| compound | symmetry | case | functional | EA [eV] |
|---|---|---|---|---|
| Re3S4Cl | P-1 | sheet, 2 monolayers | LDA | 5.53 |
| Y2HfSiO7 | Cm | (010) surface, 9.2 Å film | PBE | 1.77 |
| SrTe | - | (001) film, film thickness ~13 Å | LAK | 2.41 |
| zincblende Si0.5Ge0.5 | F-43m | (110) surface plane, H-passivated thin film, t = 9.8 Å | revTPSS | 3.54 |